Simulation summary

Within transition-state theory on r2SCAN+rVV10, the reaction [C5H4N]* + Ru(tmm)(CO)3 → [C5H4N]Ru(tmm)(CO)2* + CO (Ru(tmm)(CO)3 = tricarbonyl(trimethylenemethane)ruthenium) at a full inhibitor layer of pyridine (bound by pyridine → C5H4N* + ½ H2; 4.7 per nm²) on clean (111) surface of copper (1.48 nm² cell, gas at 10 Pa) (remark: not checked against measurements; from a constrained structure, not a true saddle; the final products' energy is unknown; with estimated vibrations) is found to have a log10 of the net turnover frequency in s⁻¹ at 150 °C, neglecting competing reactions of -36.8, a log10 of the net turnover frequency in s⁻¹ at 250 °C, neglecting competing reactions of -29.9 and a log10 of the net turnover frequency in s⁻¹ at 350 °C, neglecting competing reactions of -25.2.